Q: What does PBEsol give for Co2NiGa (P4/mmm) (remark: doubtful: the cell and its end members may not have kept one structure)?
A: The energy relative to the composition-weighted average of Co₃Ga and Ni₃Ga in their Pm3̄m forms is 11.61 meV atom⁻¹.